## In-Ga-Zn oxide (amorphous, 3:2:1 metal atomic ratio), O atom (bonded to 3 In at 2.06 to 2.15 Å), defect-free, quenched sample 8
HSE06 on r2SCAN geometries results
remark: such values missed their lab check; a learned potential made the glass
¹⁷O quadrupolar coupling constant C_Q: -4.69 MHz

## amorphous In-Ga oxide (In:Ga = 1:5), O atom (bonded to 3 Ga at 1.89 to 1.94 Å), defect-free, quenched sample 4
DFT-r2SCAN results
remark: such values missed their lab check; a learned potential made the glass
¹⁷O quadrupolar coupling constant C_Q: 4.89 MHz
EFG asymmetry parameter η: 0.46

## amorphous In-Ga mixed oxide with a molar In-to-Ga ratio of 2:1, O atom (bonded to 1 In and 2 Ga; 3.25 Å from the defect) at interstitial H (charge -1; as H on metal; nearest metals In at 1.8 Å, In at 2.0 Å, In at 3.0 Å, In at 3.4 Å and Ga at 3.5 Å)
HSE06 on r2SCAN geometries results
remark: such values missed their lab check; a learned potential made the glass; usually not the lowest form at this charge; includes a lasting rearrangement of the glass
¹⁷O quadrupolar coupling constant C_Q: 5.32 MHz

## amorphous In-Zn mixed oxide with a molar In-to-Zn ratio of 1:2, O atom (bonded to 1 In and 3 Zn at 1.97 to 2.16 Å) (the higher in coupling of 2 such), defect-free, quenched sample 4
DFT-r2SCAN results
remark: such values missed their lab check; a learned potential made the glass
¹⁷O quadrupolar coupling constant C_Q: -2.43 MHz
EFG asymmetry parameter η: 0.70

## amorphous Ga-Zn mixed oxide with a molar Ga-to-Zn ratio of 1:5, O atom (bonded to 1 Ga and 3 Zn; 2.71 Å from the defect) at an O vacancy holding one H (charge +1; as H on metal; the missing O was bonded to 4 Zn; nearest metals Zn at 1.9 Å, Zn at 2.0 Å, Zn at 2.0 Å, Zn at 2.4 Å and Zn at 3.1 Å)
LAK on r2SCAN geometries results
remark: such values missed their lab check; a learned potential made the glass
¹⁷O quadrupolar coupling constant C_Q: 2.07 MHz

## amorphous Ga-Zn mixed oxide with a molar Ga-to-Zn ratio of 2:1, O atom (bonded to 3 Ga; 2.94 Å from the defect) at an O vacancy holding two H (charge +2; as one H on metal and a hydroxyl; the missing O was bonded to 2 Ga and 2 Zn; nearest metals Ga at 1.9 Å, Zn at 1.9 Å, Ga at 2.4 Å, Zn at 2.5 Å and Zn at 3.3 Å)
LAK on r2SCAN geometries results
remark: such values missed their lab check; a learned potential made the glass
¹⁷O quadrupolar coupling constant C_Q: 5.73 MHz

## In-Ga-Zn oxide (amorphous, 3:1:1 metal atomic ratio), O atom (bonded to 2 In and 2 Zn at 1.88 to 2.22 Å), defect-free, quenched sample 7
DFT-r2SCAN results
remark: such values missed their lab check; a learned potential made the glass; the sign means little, as η is near 1
¹⁷O quadrupolar coupling constant C_Q: 2.89 MHz
EFG asymmetry parameter η: 0.97

## amorphous In-Zn mixed oxide with a molar In-to-Zn ratio of 1:1, O atom (bonded to 2 In and 2 Zn; 3.14 Å from the defect) at an O vacancy with one H 2.2 Å away (charge -1; as H on metal; the missing O was bonded to 2 In and 1 Zn; the metals nearest to the vacant site are Zn at 1.7 Å, In at 1.7 Å, In at 1.9 Å, Zn at 3.1 Å and Zn at 3.5 Å)
HSE06 on r2SCAN geometries results
remark: such values missed their lab check; a learned potential made the glass; it may ionize in a larger cell; metals trap two of the electrons, and in HSE06 such forms are almost never as stable as charge +1
¹⁷O quadrupolar coupling constant C_Q: -3.34 MHz